We ran GGA-PBEsol on a trigonal Sc3C2F(11-20) slab (P-3m1, #164) (slab thickness = 5.0 Å) and found that its ionization potential is 3.4 eV.
When the (010) surface of GeSnO4 (Cmmm) (13.1 Å film) is calculated with PBE+D3(BJ), the ionization potential is 7.3 eV.